## (0001)-oriented α-Al2O3 with its surface hydroxylated to 15.3 bridging OH per nm², surface O atom (bonded to H and 2 Al, and to Al of the adsorbate; donating 2 H bonds to O; 0.1 Å above the adsorbate-free surface's top heavy atom) beside intact adsorbed AlMe2Cl, surface concentration Γ = 0.73 nm⁻²
r2SCAN ΔSCF on r2SCAN+rVV10 geometries results
remark: its lab check passed, but had no case like this
O 1s core ionization energy (relative to the vacuum level of the surface with no adsorbate, calibrated using one experimental peak): 536.47 eV
O 1s relative binding energy (substrate line set to zero): 2.23 eV
initial-state part of BE(O 1s) − BE(substrate O 1s): 1.74 eV
core-hole screening contribution to the O 1s BE shift relative to the substrate signal: 0.49 eV

## α-cristobalite SiO2(101) slab with single (Q3) silanols at a coverage of 4.9 nm⁻², surface O atom (bonded to Si, and to Hf of the adsorbate; 0.4 Å below the adsorbate-free surface's top heavy atom) beside the adsorbed product of the step Hf-O-H* + SiMe3(NMe2) → Hf-O-SiMe3* + HNMe2 (earlier: HfCl4 binds at O-H and loses Cl as HCl, then H2O replaces the grafted group's Cl with OH, releasing HCl (three times)), surface concentration Γ = 0.61 nm⁻²
PBEsol ΔSCF on r2SCAN+rVV10 geometries results
remark: its lab check passed, but had no case like this; the product may have lower forms
O 1s core ionization energy (relative to the vacuum level of the surface with no adsorbate, calibrated using one experimental peak): 537.14 eV
O 1s relative binding energy (substrate line set to zero): -0.80 eV

## a-HfO2 (6.7 OH/nm²), surface O atom (bonded to H and Hf, and to Sn of the adsorbate; donating an H bond to O; level with the adsorbate-free surface's top heavy atom) beside intact adsorbed Sn(NMe2)4, surface concentration Γ = 0.84 nm⁻²
HSE06 ΔSCF on r2SCAN+rVV10 geometries results
remark: its lab check passed, but had no case like this; one small patch, and a learned potential made the glass; at best metastable, as a reacted form is lower; a bond of the surface opens
O 1s core ionization energy (relative to the vacuum level of the surface with no adsorbate, calibrated using one experimental peak): 535.59 eV
O 1s relative binding energy (substrate line set to zero): 1.24 eV